First-principles data

According to r²SCAN+rVV10//rev-vdW-DF2, the reaction 3/2 [Al(N(CH3)2)3]2(g) + Ni(CH2CHCH2)Cp(g) → NiAl(s) + Al(N(CH3)2)2Cp(g) + Al(CH2CHCH2)(N(CH3)2)2(g) + 5 CH3NCH2(g) + 5/2 H2(g) (remark: this method missed its lab check, putting depositions too far uphill) has a ΔE_elec of reaction of 9.23 eV, a thermodynamic driving force as ΔG of reaction at 200 °C, each gas at 1 bar of 2.65 eV, a thermodynamic driving force as ΔG of reaction at 300 °C, each gas at 1 bar of 1.49 eV and a thermodynamic driving force as ΔG of reaction at 400 °C, each gas at 1 bar of 0.31 eV. At the rev-vdW-DF2 level, the reaction 31 Ni(Me-amd)2(g) + 12 SiHCl3(g) → Ni31Si12(s) + 62 CH3NC(CH3)NCH2(g) + 19 H2(g) + 36 HCl(g) (Me-amd: N,N'-dimethylacetamidinate) (remark: this method missed its lab check, putting depositions too far uphill) shows a ΔE_elec of reaction of 62.92 eV, a thermodynamic driving force as ΔG of reaction at 200 °C, each gas at 1 bar of 1.37 eV, a thermodynamic driving force as ΔG of reaction at 300 °C, each gas at 1 bar of -9.38 eV and a thermodynamic driving force as ΔG of reaction at 400 °C, each gas at 1 bar of -20.17 eV. According to r²SCAN+rVV10//rev-vdW-DF2, the reaction MoH2Cp2(g) + 13 O2(g) → Mo(s) + 10 CO2(g) + 6 H2O(g) (remark: this method missed its lab check, putting depositions too far uphill) has a ΔE_elec of reaction of -54.51 eV, a thermodynamic driving force as ΔG of reaction at 200 °C, each gas at 1 bar of -55.14 eV, a thermodynamic driving force as ΔG of reaction at 300 °C, each gas at 1 bar of -55.39 eV and a thermodynamic driving force as ΔG of reaction at 400 °C, each gas at 1 bar of -55.63 eV. According to optB88-vdW//rev-vdW-DF2, the overall reaction TiI4 (g) + 3SiH3CH3 (g) → TiSi2 (s) + SiI4 (g) + 3H2 (g) + 3CH4 (g) (remark: this method missed its lab check, putting depositions too far uphill) has a ΔE_elec of reaction of -0.41 eV, a thermodynamic driving force as ΔG of reaction at 200 °C, each gas at 1 bar of -1.61 eV, a thermodynamic driving force as ΔG of reaction at 300 °C, each gas at 1 bar of -1.87 eV and a thermodynamic driving force as ΔG of reaction at 400 °C, each gas at 1 bar of -2.13 eV. At the r²SCAN+rVV10//rev-vdW-DF2 level, the reaction 5 MoCl4(g) + 29/3 SiH3CH3(g) → Mo5Si3(s) + 20/3 SiHCl3(g) + 67/6 H2(g) + 29/3 CH3(g) (remark: this method missed its lab check, putting depositions too far uphill) shows a ΔE_elec of reaction of 3.59 eV, a thermodynamic driving force as ΔG of reaction at 200 °C, each gas at 1 bar of -4.51 eV, a thermodynamic driving force as ΔG of reaction at 300 °C, each gas at 1 bar of -5.92 eV and a thermodynamic driving force as ΔG of reaction at 400 °C, each gas at 1 bar of -7.35 eV. According to optB88-vdW//rev-vdW-DF2, the reaction Ni(acac)2(g) + CH3CH(CH3)OH(g) → Ni(s) + 2 Hacac(g) + CH3C(CH3)O(g) (Hacac: acetylacetone (enol), acac: acetylacetonate) (remark: this method missed its lab check, putting depositions too far uphill) has a ΔE_elec of reaction of 0.36 eV, a thermodynamic driving force as ΔG of reaction at 200 °C, each gas at 1 bar of -0.75 eV, a thermodynamic driving force as ΔG of reaction at 300 °C, each gas at 1 bar of -0.95 eV and a thermodynamic driving force as ΔG of reaction at 400 °C, each gas at 1 bar of -1.14 eV. At the optB88-vdW//rev-vdW-DF2 level, the reaction MoF6(g) + 14 SiHCl3(g) → MoSi2(s) + 21/2 SiCl4(g) + 3/2 SiF4(g) + 7 H2(g) (remark: this method missed its lab check, putting depositions too far uphill) shows a ΔE_elec of reaction of -6.80 eV, a thermodynamic driving force as ΔG of reaction at 200 °C, each gas at 1 bar of -8.03 eV, a thermodynamic driving force as ΔG of reaction at 300 °C, each gas at 1 bar of -8.24 eV and a thermodynamic driving force as ΔG of reaction at 400 °C, each gas at 1 bar of -8.45 eV. At the RPBE//rev-vdW-DF2 level, the reaction Ru(chd)(CO)3(g) + 1/3 O3(g) → Ru(s) + C6H6(g) + 3 CO(g) + H2O(g) (chd: 1,3-cyclohexadiene) (remark: this method missed its lab check, putting depositions too far uphill) shows a ΔE_elec of reaction of -0.69 eV, a thermodynamic driving force as ΔG of reaction at 200 °C, each gas at 1 bar of -3.42 eV, a thermodynamic driving force as ΔG of reaction at 300 °C, each gas at 1 bar of -3.94 eV and a thermodynamic driving force as ΔG of reaction at 400 °C, each gas at 1 bar of -4.46 eV. According to rev-vdW-DF2, the reaction Pt(CH3)2(cod)(g) + 1/2 CH3OH(g) → Pt(s) + 5 C2H2(g) + 1/2 CO(g) + 5 H2(g) (cod: 1,5-cyclooctadiene) (remark: this method missed its lab check, putting depositions too far uphill) has a ΔE_elec of reaction of 13.39 eV, a thermodynamic driving force as ΔG of reaction at 200 °C, each gas at 1 bar of 5.56 eV, a thermodynamic driving force as ΔG of reaction at 300 °C, each gas at 1 bar of 4.24 eV and a thermodynamic driving force as ΔG of reaction at 400 °C, each gas at 1 bar of 2.89 eV. At the RPBE//rev-vdW-DF2 level, the reaction WOCl4(g) + 3 SiH(CH3)3(g) → W(s) + 5/2 SiCl(CH3)3(g) + 1/2 SiCl3CH3(g) + CO(g) + 3 H2(g) (remark: this method missed its lab check, putting depositions too far uphill) shows a ΔE_elec of reaction of 0.23 eV, a thermodynamic driving force as ΔG of reaction at 200 °C, each gas at 1 bar of -1.82 eV, a thermodynamic driving force as ΔG of reaction at 300 °C, each gas at 1 bar of -2.17 eV and a thermodynamic driving force as ΔG of reaction at 400 °C, each gas at 1 bar of -2.53 eV. According to RPBE//rev-vdW-DF2, the reaction ZrCpCl3(g) + 11/2 SiHCl3(g) + 5/2 H2(g) → ZrSi2(s) + 7/2 SiCl4(g) + 5/2 C2H4(g) + 11/2 HCl(g) (remark: this method missed its lab check, putting depositions too far uphill) has a ΔE_elec of reaction of 5.10 eV, a thermodynamic driving force as ΔG of reaction at 200 °C, each gas at 1 bar of 3.83 eV, a thermodynamic driving force as ΔG of reaction at 300 °C, each gas at 1 bar of 3.52 eV and a thermodynamic driving force as ΔG of reaction at 400 °C, each gas at 1 bar of 3.22 eV. According to optB88-vdW//rev-vdW-DF2, the reaction MoH2Cp2(g) + 13/2 H2(g) + NH3(g) → MoN(s) + 2 C2H2(g) + 6 CH4(g) (remark: this method missed its lab check, putting depositions too far uphill) has a ΔE_elec of reaction of -3.29 eV, a thermodynamic driving force as ΔG of reaction at 200 °C, each gas at 1 bar of -2.79 eV, a thermodynamic driving force as ΔG of reaction at 300 °C, each gas at 1 bar of -2.87 eV and a thermodynamic driving force as ΔG of reaction at 400 °C, each gas at 1 bar of -2.92 eV. According to r²SCAN+rVV10//rev-vdW-DF2, the reaction 1/2 Ni(s) + CH3CH2I(g) → 1/2 NiI2(s) + 3/4 C(s) + 5/4 CH4(g) (remark: not checked against measurements) has a ΔE_elec of reaction of -1.40 eV, a thermodynamic driving force as ΔG of reaction at 200 °C, each gas at 1 bar of -1.42 eV, a thermodynamic driving force as ΔG of reaction at 300 °C, each gas at 1 bar of -1.42 eV and a thermodynamic driving force as ΔG of reaction at 400 °C, each gas at 1 bar of -1.42 eV. According to optB88-vdW//rev-vdW-DF2, the reaction Cu(hfac)2(g) + 16 O3(g) + 5 H2(g) → Cu(s) + 10 CO2(g) + 16 O2(g) + 12 HF(g) (hfac: hexafluoroacetylacetonate) (remark: this method missed its lab check, putting depositions too far uphill) has a ΔE_elec of reaction of -61.20 eV, a thermodynamic driving force as ΔG of reaction at 200 °C, each gas at 1 bar of -72.15 eV, a thermodynamic driving force as ΔG of reaction at 300 °C, each gas at 1 bar of -74.56 eV and a thermodynamic driving force as ΔG of reaction at 400 °C, each gas at 1 bar of -76.94 eV. According to optB88-vdW//rev-vdW-DF2, the reaction TiI4(g) + 3/2 (CH3)3CNH2(g) → TiN(s) + CH3C(CH2)CH3(g) + 1/2 CH3C(CH3)NH(g) + 1/2 CH3I(g) + 7/2 HI(g) (remark: this method missed its lab check, putting depositions too far uphill) has a ΔE_elec of reaction of 2.88 eV, a thermodynamic driving force as ΔG of reaction at 200 °C, each gas at 1 bar of 0.30 eV, a thermodynamic driving force as ΔG of reaction at 300 °C, each gas at 1 bar of -0.12 eV and a thermodynamic driving force as ΔG of reaction at 400 °C, each gas at 1 bar of -0.53 eV. At the rev-vdW-DF2 level, the reaction 2 Ni(dmap)2(g) + 9/2 [AlH(CH3)2]2(g) → Ni2Al3(s) + 6 Al(CH3)3(g) + 4 CH3N(CH3)CH2C(CH3)O(g) + 13/2 H2(g) (dmap: 1-dimethylamino-2-propoxide) (remark: this method missed its lab check, putting depositions too far uphill) shows a ΔE_elec of reaction of 1.83 eV, a thermodynamic driving force as ΔG of reaction at 200 °C, each gas at 1 bar of -6.92 eV, a thermodynamic driving force as ΔG of reaction at 300 °C, each gas at 1 bar of -8.53 eV and a thermodynamic driving force as ΔG of reaction at 400 °C, each gas at 1 bar of -10.14 eV.